Simulation summary

Compound, Symmetry, Theory, Reflectance at 450 nm [%], Reflectance at 550 nm [%], Reflectance at 633 nm [%], Reflectance at 650 nm [%]
MnPd5P, P4/mmm, r²SCAN, 55, 60, 59, 59
In₅MgSc₆, Immm, r²SCAN, 51, 55, 57, 58
SrAg3S3, R-3, r²SCAN, 17, 12, 8, 8
Heusler SnCuRh₂, Fm3̄m, r²SCAN, 48, 54, 56, 57